- orthorhombic NaSbSCl2 (space group Cmcm, orthorhombic): r2SCAN density 2.61 g/cm³, energy above competing phases 86 meV/atom, cohesive energy 2.97 eV/atom